Calculated properties

Q: What does harmonic transition-state theory on rev-vdW-DF2 give for the reaction Ru(dmpd)2* → Ru(dmpd)* + dmpd* on Ru(10-11) (dmpd: 2,4-dimethylpentadienyl) (remark: this method missed its lab check on barriers; the path may rise further; only an estimate, as no saddle converged)?
A: The log10 k_fwd (s⁻¹) at 200 °C is 11.2, the log10 k_fwd (s⁻¹) at 300 °C is 11.5, the log10 k_fwd (s⁻¹) at 400 °C is 11.7 and the log10 of the reverse reaction rate per site in s⁻¹ at unit coverages and 300 °C is -23.3.